A F_O center in monoclinic HfO2 (threefold O site, charge -1, no free-carrier scattering, 1e20 defects/cm³, axes a < b < c) was studied in PBEsol (partly with r²SCAN force constants) + T-matrix and Boltzmann transport (remark: the same calculation in r2SCAN missed its lab check on dopants that give free carriers; the defect's scattering is probably a little low; the change in the bonds probably reaches beyond the atoms calculated; the host's anharmonic force constants fit less well than usual; sensitive to a small gap between the defect's levels), where its κ_ph (∥ a, 300 K) equals 11.0 W m-1 K-1, its κ_L along b at 300 K equals 12.7 W m-1 K-1 and its lattice thermal conductivity perpendicular to the ab plane at 300 K equals 9.65 W m-1 K-1.
Within r²SCAN + T-matrix and Boltzmann transport, the Ga vacancy in wurtzite GaN (charge -3, no free-carrier scattering, 1e20 defects/cm³, averaged over directions) (remark: this method missed its lab check on dopants that give free carriers; the defect's scattering is probably a little low; a lower structure may have been missed; this charge state may not be the stable one) is found to have a lattice thermal conductivity κ_L at 300 K for a boundary mean free path of 20 nm of 14.0 W m-1 K-1, a lattice thermal conductivity κ_L at 300 K for a boundary mean free path of 100 nm of 26.9 W m-1 K-1 and a lattice thermal conductivity κ_L at 300 K for a boundary mean free path of 1000 nm of 48.0 W m-1 K-1.
A B_Al center in zinc-blende AlP in #216 (neutral) was studied in r²SCAN + T-matrix and Boltzmann transport (remark: this method missed its lab check), where its lattice thermal conductivity at 300 K for a defect concentration of 1 × 10¹⁷ cm⁻³ equals 106 W m-1 K-1, its κ_lat(300 K) at a defect concentration of 1×10¹⁸ cm⁻³ equals 105 W m-1 K-1, its k_L (300 K, defect conc. 1e19 cm⁻³) equals 98.4 W m-1 K-1, its κ_L at 300 K with 1 × 10²⁰ defects/cm³ equals 70.2 W m-1 K-1 and its lattice part of the thermal conductivity at 300 K with 1 × 10²¹ defects per cm³ equals 33.7 W m-1 K-1.
A B_Sn center in rutile SnO2 (charge -1, B relaxed off the site, like an interstitial beside a vacancy, no free-carrier scattering, 1e20 defects/cm³, averaged over directions) was studied in HSE06 (partly with r²SCAN force constants) + T-matrix and Boltzmann transport (remark: the same calculation in r2SCAN missed its lab check on dopants that give free carriers; the defect's scattering is probably a little low), where its lattice thermal conductivity κ_L at 300 K including only the force-constant perturbation of the defect equals 26.7 W m-1 K-1.
Interstitial Ni in alpha-Al2O3 in R-3c (charge +2, 2 unpaired electrons, no free-carrier scattering, 1e20 defects/cm³, averaged over directions) was studied in PBEsol (partly with r²SCAN force constants) + T-matrix and Boltzmann transport (remark: the same calculation in r2SCAN missed its lab check on dopants that give free carriers; the defect's scattering is probably a little low; leaves out scattering by the defect's spin or reorientation), where its lattice thermal conductivity κ_L at 300 K with the defect modeled as a massless force-constant perturbation equals 30.2 W m-1 K-1.
A Pb_C center in beta-SiC (neutral) was studied in PBEsol (partly with r²SCAN force constants) + T-matrix and Boltzmann transport (remark: the same calculation in r2SCAN missed its lab check), where its lattice thermal conductivity at 300 K for a defect concentration of 1 × 10¹⁷ cm⁻³ equals 479 W m-1 K-1, its κ_lat(300 K) at a defect concentration of 1×10¹⁸ cm⁻³ equals 456 W m-1 K-1, its k_L (300 K, defect conc. 1e19 cm⁻³) equals 347 W m-1 K-1 and its κ_L at 300 K with 1 × 10²⁰ defects/cm³ equals 141 W m-1 K-1.
A Mg_i center in diamond (C) (charge +2, no free-carrier scattering, 1e20 defects/cm³) was studied in PBEsol (partly with r²SCAN force constants) + T-matrix and Boltzmann transport (remark: the same calculation in r2SCAN missed its lab check on dopants that give free carriers; from a small supercell, whose images affect the defect strongly), where its lattice thermal conductivity κ_L at 300 K with the defect modeled as a massless force-constant perturbation equals 666 W m-1 K-1.
Within PBEsol (partly with r²SCAN force constants) + T-matrix and Boltzmann transport, a P_O center in corundum-type Ga2O3 (charge -1, no free-carrier scattering, averaged over directions) (remark: the same calculation in r2SCAN missed its lab check on dopants that give free carriers; the defect's scattering is probably a little low) is found to have a lattice thermal conductivity at 300 K for a defect concentration of 1 × 10¹⁷ cm⁻³ of 15.2 W m-1 K-1, a κ_lat(300 K) at a defect concentration of 1×10¹⁸ cm⁻³ of 15.2 W m-1 K-1, a k_L (300 K, defect conc. 1e19 cm⁻³) of 14.8 W m-1 K-1, a κ_L at 300 K with 1 × 10²⁰ defects/cm³ of 12.1 W m-1 K-1 and a lattice part of the thermal conductivity at 300 K with 1 × 10²¹ defects per cm³ of 6.68 W m-1 K-1.
Within r²SCAN + T-matrix and Boltzmann transport, an Al_i center in zinc-blende GaAs (charge +1, no free-carrier scattering, 1e20 defects/cm³) (remark: this method missed its lab check on dopants that give free carriers; the defect's scattering is probably a little low) is found to have a lattice thermal conductivity κ_L at 300 K for a boundary mean free path of 20 nm of 5.13 W m-1 K-1, a lattice thermal conductivity κ_L at 300 K for a boundary mean free path of 100 nm of 9.21 W m-1 K-1 and a lattice thermal conductivity κ_L at 300 K for a boundary mean free path of 1000 nm of 15.2 W m-1 K-1.
W on Ge's site in zinc-blende GeSi in F-43m (ordered model, neutral, 2 unpaired electrons, 1e20 defects/cm³) was studied in r²SCAN + T-matrix and Boltzmann transport (remark: this method missed its lab check; leaves out scattering by the defect's spin or reorientation; the real, disordered material conducts heat much less well), where its phonon thermal conductivity at 300 K with the defect's mass mismatch but unchanged force constants equals 48.9 W m-1 K-1 and its lattice thermal conductivity κ_L at 300 K including only the force-constant perturbation of the defect equals 65.9 W m-1 K-1.
Within r²SCAN + T-matrix and Boltzmann transport, a Li_Al center in wurtzite AlN (neutral, 2 unpaired electrons, averaged over directions) (remark: this method missed its lab check; leaves out scattering by the defect's spin or reorientation; the change in the bonds probably reaches beyond the atoms calculated; rough, as its electronic state depends on the k-points) is found to have a lattice thermal conductivity at 300 K for a defect concentration of 1 × 10¹⁷ cm⁻³ of 344 W m-1 K-1, a κ_lat(300 K) at a defect concentration of 1×10¹⁸ cm⁻³ of 337 W m-1 K-1, a k_L (300 K, defect conc. 1e19 cm⁻³) of 283 W m-1 K-1, a κ_L at 300 K with 1 × 10²⁰ defects/cm³ of 140 W m-1 K-1 and a lattice part of the thermal conductivity at 300 K with 1 × 10²¹ defects per cm³ of 43.1 W m-1 K-1.
A Cd_In center in zinc-blende InP (charge -1, no free-carrier scattering, 1e20 defects/cm³) was studied in HSE06 (partly with r²SCAN force constants) + T-matrix and Boltzmann transport (remark: the same calculation in r2SCAN missed its lab check on dopants that give free carriers; the defect's scattering is probably a little low), where its lattice thermal conductivity κ_L at 300 K for a boundary mean free path of 20 nm equals 4.55 W m-1 K-1, its lattice thermal conductivity κ_L at 300 K for a boundary mean free path of 100 nm equals 11.7 W m-1 K-1 and its lattice thermal conductivity κ_L at 300 K for a boundary mean free path of 1000 nm equals 28.6 W m-1 K-1.
Within r²SCAN + T-matrix and Boltzmann transport, a N_O center in rock-salt MgO (charge -1, no free-carrier scattering, 1e20 defects/cm³) (remark: this method missed its lab check on dopants that give free carriers) is found to have a phonon thermal conductivity at 300 K with the defect's mass mismatch but unchanged force constants of 53.7 W m-1 K-1.
A Be_Si center in beta-Si3N4 (charge -2, no free-carrier scattering, 1e20 defects/cm³, averaged over directions) was studied in HSE06 (partly with r²SCAN force constants) + T-matrix and Boltzmann transport (remark: the same calculation in r2SCAN missed its lab check on dopants that give free carriers; the defect's scattering is probably a little low; the change in the bonds probably reaches beyond the atoms calculated; this method makes the pure crystal's conductivity far too high), where its lattice thermal conductivity κ_L at 300 K including only the force-constant perturbation of the defect equals 145 W m-1 K-1.
A Mg_B center in zinc-blende BAs (charge -1, no free-carrier scattering, 1e20 defects/cm³) was studied in PBEsol (partly with r²SCAN force constants) + T-matrix and Boltzmann transport (remark: the same calculation in r2SCAN missed its lab check on dopants that give free carriers), where its phonon thermal conductivity at 300 K with the defect's mass mismatch but unchanged force constants equals 908 W m-1 K-1 and its lattice thermal conductivity κ_L at 300 K including only the force-constant perturbation of the defect equals 128 W m-1 K-1.
Within PBEsol (partly with r²SCAN force constants) + T-matrix and Boltzmann transport, a Sn_Zn center in zinc-blende ZnSe (charge +2, no free-carrier scattering, 1e20 defects/cm³) (remark: the same calculation in r2SCAN missed its lab check on dopants that give free carriers; the defect's scattering is probably a little low; the change in the bonds probably reaches beyond the atoms calculated) is found to have a lattice thermal conductivity κ_L at 300 K including only the force-constant perturbation of the defect of 15.6 W m-1 K-1.
A Cu_i center in cubic AlAs (charge +1, no free-carrier scattering, 1e20 defects/cm³) was studied in HSE06 (partly with r²SCAN force constants) + T-matrix and Boltzmann transport (remark: the same calculation in r2SCAN missed its lab check on dopants that give free carriers; the defect's scattering is probably a little low), where its lattice thermal conductivity κ_L at 300 K for a boundary mean free path of 20 nm equals 6.74 W m-1 K-1, its lattice thermal conductivity κ_L at 300 K for a boundary mean free path of 100 nm equals 13.3 W m-1 K-1 and its lattice thermal conductivity κ_L at 300 K for a boundary mean free path of 1000 nm equals 22.5 W m-1 K-1.
A Ca_Ga center in GaInZnO4 in #160 (ordered model, charge -1, no free-carrier scattering, 1e20 defects/cm³, averaged over directions) was studied in r²SCAN + T-matrix and Boltzmann transport (remark: this method missed its lab check on dopants that give free carriers; the defect's scattering is probably a little low; the real, disordered material conducts heat much less well), where its lattice thermal conductivity κ_L at 300 K including only the force-constant perturbation of the defect equals 21.7 W m-1 K-1.
A Zr_Ga center in zinc-blende GaP (charge +1, no free-carrier scattering, 1e20 defects/cm³) was studied in r²SCAN + T-matrix and Boltzmann transport (remark: this method missed its lab check on dopants that give free carriers), where its phonon thermal conductivity at 300 K with the defect's mass mismatch but unchanged force constants equals 87.5 W m-1 K-1.
A S_O center in wurtzite BeO (neutral, averaged over directions) was studied in HSE06 (partly with r²SCAN force constants) + T-matrix and Boltzmann transport (remark: the same calculation in r2SCAN missed its lab check), where its lattice thermal conductivity at 300 K for a defect concentration of 1 × 10¹⁷ cm⁻³ equals 382 W m-1 K-1, its κ_lat(300 K) at a defect concentration of 1×10¹⁸ cm⁻³ equals 379 W m-1 K-1, its k_L (300 K, defect conc. 1e19 cm⁻³) equals 350 W m-1 K-1, its κ_L at 300 K with 1 × 10²⁰ defects/cm³ equals 225 W m-1 K-1 and its lattice part of the thermal conductivity at 300 K with 1 × 10²¹ defects per cm³ equals 92.5 W m-1 K-1.
A C_As center in zinc-blende InAs in #216 (charge -1, no free-carrier scattering) was studied in PBEsol (partly with r²SCAN force constants) + T-matrix and Boltzmann transport (remark: the same calculation in r2SCAN missed its lab check on dopants that give free carriers; the defect's scattering is probably a little low; the host's gap nearly or wholly closes in this functional), where its lattice thermal conductivity at 300 K for a defect concentration of 1 × 10¹⁷ cm⁻³ equals 20.8 W m-1 K-1, its κ_lat(300 K) at a defect concentration of 1×10¹⁸ cm⁻³ equals 20.7 W m-1 K-1, its k_L (300 K, defect conc. 1e19 cm⁻³) equals 19.9 W m-1 K-1, its κ_L at 300 K with 1 × 10²⁰ defects/cm³ equals 15.4 W m-1 K-1 and its lattice part of the thermal conductivity at 300 K with 1 × 10²¹ defects per cm³ equals 8.05 W m-1 K-1.
Within r²SCAN + T-matrix and Boltzmann transport, O on Si's site in diamond cubic Si in Fd-3m (charge -1, 1 unpaired electron, O relaxed off the site, like an interstitial beside a vacancy, no free-carrier scattering, 1e20 defects/cm³) (remark: this method missed its lab check on dopants that give free carriers; leaves out scattering by the defect's spin or reorientation) is found to have a lattice thermal conductivity κ_L at 300 K for a boundary mean free path of 20 nm of 11.8 W m-1 K-1, a lattice thermal conductivity κ_L at 300 K for a boundary mean free path of 100 nm of 20.0 W m-1 K-1 and a lattice thermal conductivity κ_L at 300 K for a boundary mean free path of 1000 nm of 29.9 W m-1 K-1.
Within PBEsol (partly with r²SCAN force constants) + T-matrix and Boltzmann transport, a Sn_Zr center in m-ZrO2 (neutral, averaged over directions) (remark: the same calculation in r2SCAN missed its lab check; the host's anharmonic force constants fit less well than usual) is found to have a lattice thermal conductivity at 300 K for a defect concentration of 1 × 10¹⁷ cm⁻³ of 10.7 W m-1 K-1, a κ_lat(300 K) at a defect concentration of 1×10¹⁸ cm⁻³ of 10.7 W m-1 K-1, a k_L (300 K, defect conc. 1e19 cm⁻³) of 10.7 W m-1 K-1, a κ_L at 300 K with 1 × 10²⁰ defects/cm³ of 10.1 W m-1 K-1 and a lattice part of the thermal conductivity at 300 K with 1 × 10²¹ defects per cm³ of 7.55 W m-1 K-1.
A F_O center in bixbyite In2O3 in #206 (charge +1, no free-carrier scattering, 1e20 defects/cm³) was studied in HSE06 (partly with r²SCAN force constants) + T-matrix and Boltzmann transport (remark: the same calculation in r2SCAN missed its lab check on dopants that give free carriers; the defect's scattering is probably a little low; the change in the bonds probably reaches beyond the atoms calculated), where its lattice thermal conductivity κ_L at 300 K including only the force-constant perturbation of the defect equals 12.4 W m-1 K-1.